Calculated properties

Sr substituting for Ca in CaYS2 (P63/mmc) (1 in 8) was studied in PET-MAD-S 1.6 (machine-learned potential), where its substitution energy E_sub equals 0.02 eV.

an orthorhombic Bi2In2CuAg(110) slab (F222) (thickness t = 9.7 Å) was studied in r²SCAN+SOC (remark: doubtful: it includes the strain energy of another functional's geometry), where its surface energy σ equals 0.27 J/m².